DFT results

Calculations on Ba3PCl3 (#221) with PET-OMAD-S (machine-learned potential) (remark: without LO-TO splitting) yield a highest Γ-point phonon frequency of 165 1/cm.
Calculations on ordered MgSn0.5Si0.5O3 (#12) with AM05 yield a CBM effective mass of 0.32 m0.
Calculations on BeHg3Te4 (#121) with DFT-r2SCAN yield an atomic volume of 32 A^3/atom.
Calculations on Ca2V2O7 (#12) with DFT-PBEsol yield an atomic volume of 15 A^3/atom.
Calculations on K2NaIBr2 (Immm) with PET-OMat-S (machine-learned potential) yield a G_VRH of 7.14 GPa, a polycrystalline Young's modulus (Hill) of 18.17 GPa, a maximum zone-centre vibrational frequency of the computational cell of 121.2 1/cm, an E_mix (ref. K2NaI3 and K2NaBr3, both Immm) of 7.576 meV/atom, a Voigt-Reuss-Hill Poisson ratio ν_VRH of 0.272 and a vL (polycrystal) of 2.794 km/s.
Calculations on LaAgOS (Cmme) with WC (remark: without LO-TO splitting) yield a highest Γ-point phonon frequency of 470 1/cm.
With PET-MAD-S 1.6 (machine-learned potential), we obtain for Ag5InF8 (#12) a G_VRH of 7.00 GPa, a polycrystalline Young's modulus (Hill) of 20.06 GPa, a Voigt-Reuss-Hill Poisson ratio ν_VRH of 0.434, a vL (polycrystal) of 3.122 km/s, a transverse wave speed cT in a polycrystalline solid of 1.067 km/s and a θD from the mean sound velocity of 144.7 K.
With DFT (LDA), we obtain for SrAg2PbCl6 (R-3) an atomic volume of 26 A^3/atom.
Calculations on Cs2NaInI4 (#10) (+3% biaxial strain in the (001) plane) with r2SCANh yield a theoretical lowest direct bandgap of 3.700 eV.
With DFT-r2SCAN, we obtain for MgVPb (#129) (at 4 GPa) a theoretical bandgap of 0.0 eV.
With DFT-PBEsol, we obtain for YZr2Ni2 (#139) an E_f of -0.3 eV/atom.
With DFT-PBEsol, we obtain for Hf2V3Cr (#166) an atomic volume of 15 A^3/atom.
Calculations on AgCd2AlTe4 (I-42m) (at 6 GPa) with TASK yield a theoretical bandgap of 2.5 eV.
With mBEEF, we obtain for Sn3S5Te (#8) (on the lattice of W3S5Te) a DOS within ~0.2 eV of EF of 0.304 states/eV per atom.
Calculations on Al3GaP4 (Amm2) with DFT-r2SCAN yield a crystal density of 2.653 g/cm^3, a mean nearest-neighbour distance of 2.352 Å, a lattice parameter along the a axis of 3.888 Å, a lattice parameter b of 9.379 Å, a c of 9.425 Å and an average distance from Al to its 4 nearest neighbors of 2.370 Å.
With DFT-HSE06, we obtain for Rb2CdF2Cl2 (#139) (at 6 GPa) (remark: without LO-TO splitting) a highest Γ-point phonon frequency of 405 1/cm.